DFT results

Calculations on the reaction CH3CHCHC* → CH3CCHC* + H* on Ru(10-15) with optB88-vdW//rev-vdW-DF2 (remark: the same calculation in rev-vdW-DF2 missed its lab check) yield an activation barrier from the adsorbed reactant of 0.31 eV. With rev-vdW-DF2, we obtain for the reaction Mo(PhMe)* → Mo(cyclo[C(CH2)CHCHCHCHCH])* + H* on Mo(110) (remark: this method missed its lab check) an activation barrier from the adsorbed reactant of 0.44 eV.